{"compound": "I", "space_group": "C2", "method": "r²SCAN+D3(BJ)", "calculated largest Eg near the Fermi energy [eV]": 1.104, "calculated gap between the highest occupied and lowest unoccupied levels [eV]": 1.104, "observed": "I (phase not stated): band gap 1.3 eV (approximate)"}
{"compound": "Al8NP7", "space_group": "P-4m2", "system": "neutral P_i center, 64 atoms/cell", "method": "HSE", "calculated largest Eg near the Fermi energy [eV]": 1.461, "calculated gap between the highest occupied and lowest unoccupied levels [eV]": 0.000}
{"compound": "Sb2VO5", "space_group": "P-1", "system": "Bi_Sb center, on 1 of 8 sublattice sites", "method": "HSE", "remark": "doubtful", "calculated largest Eg near the Fermi energy [eV]": 3.258}
{"compound": "BaSr4O5", "space_group": "C2/m", "system": "Se_O center (next to 2 Ba and 4 Sr), dopant: Se, 6.67%", "method": "DD-RSH-CAM", "calculated largest Eg near the Fermi energy [eV]": 5.190, "calculated gap between the highest occupied and lowest unoccupied levels [eV]": 5.190}
{"compound": "antifluorite Li2O", "system": "Cd_Li center, on 1 of 32 sublattice sites", "method": "GGA-PBEsol", "calculated largest Eg near the Fermi energy [eV]": 3.193, "calculated gap between the highest occupied and lowest unoccupied levels [eV]": 0.233, "observed": "undoped Li2O (Fm-3m): band gap 8.0 eV (single crystal)"}
{"compound": "Zn3Mo2O9", "space_group": "P2_1/m", "system": "In_Mo center (site 2 of 2), on 1 of 4 sublattice sites", "method": "HSE", "calculated largest Eg near the Fermi energy [eV]": 2.162, "calculated gap between the highest occupied and lowest unoccupied levels [eV]": 0.998, "total spin moment per cell [Bohr magnetons]": 3, "maximum site-projected spin moment [Bohr magnetons]": 0.861}
{"compound": "Zn2SiO4-II", "system": "Se_Zn center, on 1 of 12 sublattice sites", "method": "optB86b-vdW", "calculated largest Eg near the Fermi energy [eV]": 1.413, "calculated gap between the highest occupied and lowest unoccupied levels [eV]": 1.413, "observed": "undoped Zn2SiO4 (willemite, R-3): band gap 5.4 eV"}
{"compound": "Ba3SrTa2O9", "space_group": "P-3m1", "system": "Rb_Ba center (12-fold site), dopant: Rb, 16.7%", "method": "HSE", "calculated largest Eg near the Fermi energy [eV]": 4.476, "calculated gap between the highest occupied and lowest unoccupied levels [eV]": 0.000, "total spin moment per cell [Bohr magnetons]": 1, "maximum site-projected spin moment [Bohr magnetons]": 0.117}